Simulation summary

DFT-r2SCAN predicts that Sn hopping between interstitial positions in β-gallium(III) oxide (C2/m) (path: the lowest for long-range travel along one line, charge +2) (remark: a rival form or path lies close; not checked against measurements) has a lowest principal value of the migration dipole tensor, P<sub>saddle</sub> − ⟨P<sub>ground</sub>⟩ with the ground state averaged over its orientations (positive when it dilates the lattice) of -10.4 eV, an intermediate principal value of the saddle-point elastic dipole tensor relative to the orientation-averaged ground state (positive = expansive) of 4.5 eV and a maximum eigenvalue of the elastic dipole difference P<sub>saddle</sub> − ⟨P<sub>gs</sub>⟩, with ⟨ ⟩ the average over orientations (positive = expansive) of 10.5 eV.
DFT-r2SCAN gives F hopping between interstitial positions in hexagonal lanthana (P-3m1) (path: the lowest for long-range travel within one plane, charge -1) (remark: not checked against measurements) a lowest principal value of the migration dipole tensor, P<sub>saddle</sub> − ⟨P<sub>ground</sub>⟩ with the ground state averaged over its orientations (positive when it dilates the lattice) of 5.0 eV, an intermediate principal value of the saddle-point elastic dipole tensor relative to the orientation-averaged ground state (positive = expansive) of 10.7 eV and a maximum eigenvalue of the elastic dipole difference P<sub>saddle</sub> − ⟨P<sub>gs</sub>⟩, with ⟨ ⟩ the average over orientations (positive = expansive) of 20.3 eV.
DFT-r2SCAN predicts that Mn hopping between interstitial positions in ferroelectric orthorhombic hafnia (path: the lowest for long-range travel along one line, charge +3) (remark: depends on the cell's size; the supercell may bias an open shell's anisotropy; not checked against measurements) has a lowest principal value of the migration dipole tensor, P<sub>saddle</sub> − ⟨P<sub>ground</sub>⟩ with the ground state averaged over its orientations (positive when it dilates the lattice) of -9.8 eV, an intermediate principal value of the saddle-point elastic dipole tensor relative to the orientation-averaged ground state (positive = expansive) of 4.0 eV and a maximum eigenvalue of the elastic dipole difference P<sub>saddle</sub> − ⟨P<sub>gs</sub>⟩, with ⟨ ⟩ the average over orientations (positive = expansive) of 33.3 eV.
DFT-PBEsol predicts that Mn migration by the vacancy mechanism in C54 TiSi2 (Fddd) (path: the lowest for long-range travel along one line, on Ti's site, paired with a vacancy of Ti) (remark: a rival form or path lies close; not checked against measurements) has a lowest principal value of the migration dipole tensor, P<sub>saddle</sub> − ⟨P<sub>ground</sub>⟩ with the ground state averaged over its orientations (positive when it dilates the lattice) of -2.0 eV, an intermediate principal value of the saddle-point elastic dipole tensor relative to the orientation-averaged ground state (positive = expansive) of 9.5 eV and a maximum eigenvalue of the elastic dipole difference P<sub>saddle</sub> − ⟨P<sub>gs</sub>⟩, with ⟨ ⟩ the average over orientations (positive = expansive) of 17.6 eV.
DFT-r2SCAN predicts that Hf hopping between interstitial positions in 4H-silicon carbide (P6<sub>3</sub>mc) (path: the lowest for long-range travel within one plane, charge +4) (remark: a rival form or path lies close; not checked against measurements) has a lowest principal value of the migration dipole tensor, P<sub>saddle</sub> − ⟨P<sub>ground</sub>⟩ with the ground state averaged over its orientations (positive when it dilates the lattice) of -21.4 eV, an intermediate principal value of the saddle-point elastic dipole tensor relative to the orientation-averaged ground state (positive = expansive) of -9.1 eV and a maximum eigenvalue of the elastic dipole difference P<sub>saddle</sub> − ⟨P<sub>gs</sub>⟩, with ⟨ ⟩ the average over orientations (positive = expansive) of 37.1 eV.
DFT-HSE06 predicts that F hopping between interstitial positions in c-boron nitride (path: the lowest for long-range travel, charge -1) (remark: depends on the cell's size; not checked against measurements) has a lowest principal value of the migration dipole tensor, P<sub>saddle</sub> − ⟨P<sub>ground</sub>⟩ with the ground state averaged over its orientations (positive when it dilates the lattice) of -19.2 eV, an intermediate principal value of the saddle-point elastic dipole tensor relative to the orientation-averaged ground state (positive = expansive) of -14.2 eV and a maximum eigenvalue of the elastic dipole difference P<sub>saddle</sub> − ⟨P<sub>gs</sub>⟩, with ⟨ ⟩ the average over orientations (positive = expansive) of 47.3 eV.
DD-r2SCAN gives Ge migration by the vacancy mechanism in zinc-blende InP (F-43m) (path: the lowest for long-range travel, on In's site, paired with a vacancy of In, charge -2) (remark: the same calculation in r2SCAN missed its lab check) a lowest principal value of the migration dipole tensor, P<sub>saddle</sub> − ⟨P<sub>ground</sub>⟩ with the ground state averaged over its orientations (positive when it dilates the lattice) of -3.8 eV, an intermediate principal value of the saddle-point elastic dipole tensor relative to the orientation-averaged ground state (positive = expansive) of -2.4 eV and a maximum eigenvalue of the elastic dipole difference P<sub>saddle</sub> − ⟨P<sub>gs</sub>⟩, with ⟨ ⟩ the average over orientations (positive = expansive) of 5.2 eV.
DFT-HSE06 gives Ni hopping between interstitial positions in zinc-blende Si<sub>0.5</sub>Ge<sub>0.5</sub> (an ordered alloy, path: the lowest for long-range travel, charge 0) (remark: not checked against measurements) a lowest principal value of the migration dipole tensor, P<sub>saddle</sub> − ⟨P<sub>ground</sub>⟩ with the ground state averaged over its orientations (positive when it dilates the lattice) of -3.0 eV, an intermediate principal value of the saddle-point elastic dipole tensor relative to the orientation-averaged ground state (positive = expansive) of -1.2 eV and a maximum eigenvalue of the elastic dipole difference P<sub>saddle</sub> − ⟨P<sub>gs</sub>⟩, with ⟨ ⟩ the average over orientations (positive = expansive) of -0.4 eV.